Simulation summary

With r2SCAN+rVV10 on rescaled rev-vdW-DF2 geometries, we obtain for O outdiffusion at θ-CuAl<sub>2</sub>(001) (Al termination) (the most weakly bound atom of an adsorbed layer of 5.5 O atoms/nm² (4 per cell), with the others left on the surface, from its most stable site 2.15 to 5 Å deep to that up to 2.15 Å deep) (remark: not checked against measurements; not the effective barrier, as the route passes a lower minimum that would trap the atom) a saddle-point energy relative to the initial site, ZPE not included of 1.40 eV.
With rev-vdW-DF2, we obtain for the band of the Ga-O stretch of O bonded to Ga and Mo (mixed with the Mo-O stretch of O bonded to Ga and Mo; one mode per cell) at the reacting site after the step O-H* + MoO2Cl2 → O-MoO2Cl* + HCl on amorphous InGaZnO4 with 6.9 OH per nm² (1.2 nm² cell) (remark: not checked against measurements; one small patch, and a learned potential made the glass; the product may have lower forms; less sure, as it couples to atoms that were held) an integrated IR absorption intensity per cell, polarised along the surface normal of 6.3 km/mol.